Y4Au3Sn (Pmm2) by r2SCAN -> resistivity times mean free path along worst axis 86.0 ×10⁻¹⁶ Ω m²
intermetallic Nb2Ni2Pd (P4/mbm) by r2SCAN -> resistivity times mean free path along worst axis 16.3 ×10⁻¹⁶ Ω m²
La6Co2Ag (Immm) by r2SCAN -> resistivity times mean free path along worst axis 35.8 ×10⁻¹⁶ Ω m²
Mo2Pd6Pt (C2/m) by r2SCAN -> resistivity times mean free path along worst axis 18.6 ×10⁻¹⁶ Ω m²